DFT results

| Crystal | Space group | Case | Theory | Surface energy [J/m2] |
|---|---|---|---|---|
| Fe13Si2 | P-1, #2 | (012) face | DFT (r2SCAN) | 2.45 |